{"formula": "TiSi2O6", "sg": "C2", "xc": "PBEsol+U", "alloy formation enthalpy from the P3221 parent compounds SiO2 and TiO2 [meV atom⁻¹]": 0.846}